Simulation summary

PBEsol on rescaled r²SCAN geometries predicts that a suspended (010)-oriented film, 4.96 nm in thickness, of titanium disilicide (Cmcm, #63) (36 atomic layers thick, Si surface and Ti subsurface layers on each side, 1.99 Å apart before relaxation) has an electronic density of states at the Fermi energy, N(E_F) of 0.324 states/(eV atom).